Simulation summary

formula, space group, case, functional, electronic density of states near the Fermi level (within about 0.4 eV) [states/eV per atom]
PdPt₂NiGe₂, P3m1, "Ir replacing Pt (next to 4 Ge, 3 Pd and 3 Pt), sublattice concentration 1/12", r2SCAN+SOC, 0.352
Ir₃Pt₂Ni, P1̄, -, r2SCAN, 1.260